According to HSE06, HfO2 in Pa-3 (on the lattice of PtO2) has an absorption edge at α = 10 μm⁻¹ of 6.893 eV, a reflectance R at λ = 589 nm of 12.85 %, an optical constant n at 589 nm of 2.118, an extinction coefficient k at 589 nm of 0.000, an optical constant n at 193 nm of 2.704 and an extinction coefficient k at 193 nm of 0.000. When unstrained HfO2 (phase not stated) is measured, the refractive index is 1.95 (infrared). At the DD-RSH-CAM level, ScTlSe2O8 in P-3m1 shows an absorption edge at α = 10 μm⁻¹ of 7.630 eV, a reflectance R at λ = 589 nm of 6.089 %, an optical constant n at 589 nm of 1.655, an extinction coefficient k at 589 nm of 0.000, an optical constant n at 193 nm of 1.881 and an extinction coefficient k at 193 nm of 0.000. According to LDA, Rb2KCu3Sb2 in R-3m has an absorption edge at α = 10 μm⁻¹ of 1.714 eV, a reflectance R at λ = 589 nm of 40.20 %, an optical constant n at 589 nm of 3.846, an extinction coefficient k at 589 nm of 1.498, an optical constant n at 193 nm of 0.771 and an extinction coefficient k at 193 nm of 1.319. At the PBEsol level, CsKGe2Sb2 in P3m1 (fixed CsKGe2As2 cell) shows an absorption edge at α = 10 μm⁻¹ of 1.710 eV, a reflectance R at λ = 589 nm of 44.72 %, an optical constant n at 589 nm of 4.813, an extinction coefficient k at 589 nm of 1.016, an optical constant n at 193 nm of 0.962 and an extinction coefficient k at 193 nm of 1.889. At the HSE06 level, Bi2InO4F in C2/m ((001) biaxial strain, ε = -0.8%) shows an absorption edge at α = 10 μm⁻¹ of 4.421 eV, a reflectance R at λ = 589 nm of 15.85 %, an optical constant n at 589 nm of 2.323, an extinction coefficient k at 589 nm of 0.000, an optical constant n at 193 nm of 2.443 and an extinction coefficient k at 193 nm of 1.431. According to HSE12s, La2AlInO6 in R-3 has an absorption edge at α = 10 μm⁻¹ of 6.556 eV, a reflectance R at λ = 589 nm of 11.25 %, an optical constant n at 589 nm of 2.009, an extinction coefficient k at 589 nm of 0.000, an optical constant n at 193 nm of 2.749 and an extinction coefficient k at 193 nm of 0.042. According to GW (G0W0 from HSE06), Ba2TiGeO6 in P4/mmm has an absorption edge at α = 10 μm⁻¹ of 4.848 eV, a reflectance R at λ = 589 nm of 13.77 %, an optical constant n at 589 nm of 2.180, an extinction coefficient k at 589 nm of 0.000, an optical constant n at 193 nm of 1.736 and an extinction coefficient k at 193 nm of 0.885. At the r2SCAN level, Ga4AlP5 in I-4m2 (at p = 6 GPa) shows an absorption edge at α = 10 μm⁻¹ of 3.424 eV, a reflectance R at λ = 589 nm of 28.07 %, an optical constant n at 589 nm of 3.254, an extinction coefficient k at 589 nm of 0.005 and an extinction coefficient k at 193 nm of 3.164. According to PBEsol, B5AlN4P2 in R3 has an absorption edge at α = 10 μm⁻¹ of 3.074 eV, a reflectance R at λ = 589 nm of 24.91 %, an optical constant n at 589 nm of 2.993, an extinction coefficient k at 589 nm of 0.000, an optical constant n at 193 nm of 2.898 and an extinction coefficient k at 193 nm of 1.680. According to PBEsol, Sr2CuSb2O8 in C2/m (fixed Sr2CuP2O8 cell) has an absorption edge at α = 10 μm⁻¹ of 2.760 eV, a reflectance R at λ = 589 nm of 17.36 %, an optical constant n at 589 nm of 2.417, an extinction coefficient k at 589 nm of 0.146, an optical constant n at 193 nm of 2.154 and an extinction coefficient k at 193 nm of 0.751. According to HSE06+D3, SnPtSSe3 in Cm has an absorption edge at α = 10 μm⁻¹ of 2.018 eV, a reflectance R at λ = 589 nm of 39.63 %, an optical constant n at 589 nm of 4.230, an extinction coefficient k at 589 nm of 0.820, an optical constant n at 193 nm of 2.183 and an extinction coefficient k at 193 nm of 1.714. At the HSE06 level, BaSrSb2O6 in Cm shows an absorption edge at α = 10 μm⁻¹ of 2.684 eV, a reflectance R at λ = 589 nm of 19.51 %, an optical constant n at 589 nm of 2.582, an extinction coefficient k at 589 nm of 0.000, an optical constant n at 193 nm of 2.065 and an extinction coefficient k at 193 nm of 0.487.